[r2SCAN+SOC] rhombohedral LaAlO3 (R-3c), +1.5% shear strain between [1-100] and [11-20]: strain energy = 0.742 meV/atom, σ_shear = 1.655 GPa
[WC] ErOF (R-3m): calculated band gap = 0.00 eV